Computed values

compound; space group; system; theory; remark; result
Mn(IO3)2; #4; -; r2SCAN and HSE06; -; "maximum longitudinal piezoelectric modulus e 1.17 C m⁻²; maximum longitudinal piezoelectric coefficient d33* 47.7 pC/N; maximum shear piezoelectric charge constant 38.8 pC/N; hydrostatic piezoelectric strain coefficient (magnitude) 39.7 pC/N; maximum longitudinal g coefficient 525 mV m/N; square of the maximum thickness-mode electromechanical coupling factor 40.3 %"
YAl3N4; Cm; Y 3d5/2 core level; HSE06; -; VBM-referenced binding energy (BE) 152.50 eV
Ba2Sc2O5; #62; -; r2SCAN; -; "r.m.s. amplitude of vibration of oxygen parallel to the a axis at 298 K 0.098 angstrom; square root of the b-axis mean-square displacement of O at 298 K 0.091 angstrom; rms vibrational amplitude of oxygen in the c direction at 298 K 0.094 angstrom"
Cu2ScF8; #12; -; r2SCAN; "has imaginary modes; without LO-TO splitting"; highest-frequency Γ mode without LO–TO splitting 613 cm^-1
Hf5BN4; #87; -; r2SCAN; -; "sum of the elastic compliance constants s11 and s12 at 0 K 1.73 1/TPa; S13 at 0 K -0.37 1/TPa; S33 at 0 K 2.01 1/TPa"
Cu2MgIn2S5; #8; -; r2SCAN; signs depend on the cell's orientation; "piezoelectric polarisation per unit strain, e31 0.18 C m⁻²; piezoelectric polarisation per unit strain, e32 -0.20 C m⁻²; piezoelectric polarisation per unit strain, e33 0.01 C m⁻²; piezoelectric polarisation per unit strain, e35 0.06 C m⁻²"
Ag2HgSiTe4; #121; -; r2SCAN+rVV10; without LO-TO splitting; highest-frequency Γ mode without LO–TO splitting 350 cm^-1
Ca3Co2O6; C2/c; -; r2SCAN+U and HSE06; -; highest polar longitudinal optical phonon frequency 672 cm^-1
MnGe(BO3)2; R-3; -; r2SCAN+U; -; "F_vib including zero-point energy at 50 K 103 meV per atom; F_vib including zero-point energy at 100 K 103 meV per atom; F_vib including zero-point energy at 200 K 97 meV per atom; F_vib including zero-point energy at 298 K 87 meV per atom; F_vib including zero-point energy at 600 K 25 meV per atom; F_vib including zero-point energy at 1000 K -106 meV per atom"
ordered Mg0.5Hg0.5Se0.5S0.5; #160; -; r2SCAN+rVV10; -; "average second-order on-site IFC of Mg atoms 94 N/m; average second-order on-site IFC of Hg atoms 80 N/m; average second-order on-site IFC of Se atoms 120 N/m; average second-order on-site IFC of S atoms 110 N/m"
CoAsS; Pca21; electrons; r2SCAN with spin–orbit coupling; The undoped crystal's own electrons and holes change the coefficient by 10 μV/K or more up to 10¹⁹ per cm³ at 900 K, and the second set's often at heavier doping and lower temperature too. Those values hang on the gap, and on giving electrons and holes the same relaxation time. r2SCAN usually makes a gap too narrow. HSE06 gives these bands a gap of 1.73 eV; "Seebeck coefficient S at T = 600 K and doping concentration 1e+18 cm⁻³ -796 μV/K; Seebeck coefficient S at T = 600 K and doping concentration 1e+19 cm⁻³ -598 μV/K; Seebeck coefficient S at T = 600 K and doping concentration 1e+20 cm⁻³ -401 μV/K; Seebeck coefficient S at T = 600 K and doping concentration 1e+21 cm⁻³ -209 μV/K"
Ag2Ta4O11; #167; p-type conduction; HSE06 with spin–orbit coupling; -; "Seebeck coefficient S at T = 900 K and doping concentration 1e+18 cm⁻³ 835 μV/K; Seebeck coefficient S at T = 900 K and doping concentration 1e+19 cm⁻³ 637 μV/K; Seebeck coefficient S at T = 900 K and doping concentration 1e+20 cm⁻³ 439 μV/K; Seebeck coefficient S at T = 900 K and doping concentration 1e+21 cm⁻³ 242 μV/K"
ZnGaSnSb3; #44; at 600 K; r2SCAN+rVV10; -; "phonon frequency at 50% of cumulative κ_lat (grain size 100 nm) 47 cm^-1; phonon frequency at 90% of cumulative κ_lat (grain size 100 nm) 96 cm^-1"
Cu2HgIn2S5; #8; -; r2SCAN with spin–orbit coupling; The undoped crystal's own electrons and holes change the coefficient by 10 μV/K or more up to 10¹⁹ per cm³ at 300 K, up to 10²⁰ at 600 K and up to 10²⁰ at 900 K, and the second set's often at heavier doping and lower temperature too. Those values, of which some even have their sign reversed, hang on the gap, and on giving electrons and holes the same relaxation time. r2SCAN usually makes a gap too narrow. HSE06 gives these bands a gap of 0.75 eV; "intrinsic σ/τ along the most conductive axis at room temperature 1.0 ×10¹⁸ per Ω m s; intrinsic σ/τ along the most conductive axis at 600 K 2.3 ×10¹⁸ per Ω m s; intrinsic σ/τ along the most conductive axis at 900 K 3.8 ×10¹⁸ per Ω m s; intrinsic conductivity per relaxation time σ/τ at room temperature along the second most conductive axis 0.75 ×10¹⁸ per Ω m s; intrinsic conductivity per relaxation time σ/τ at 600 K along the second most conductive axis 2.0 ×10¹⁸ per Ω m s; intrinsic conductivity per relaxation time σ/τ at 900 K along the second most conductive axis 3.6 ×10¹⁸ per Ω m s"
orthorhombic LaGaO3; -; -; r2SCAN; -; highest polar longitudinal optical phonon frequency 656 cm^-1
KCuZrS3; #63; -; r2SCAN; -; "F_vib including zero-point energy at 50 K 34 meV per atom; F_vib including zero-point energy at 100 K 31 meV per atom; F_vib including zero-point energy at 200 K 13 meV per atom; F_vib including zero-point energy at 298 K -15 meV per atom; F_vib including zero-point energy at 600 K -144 meV per atom; F_vib including zero-point energy at 1000 K -373 meV per atom"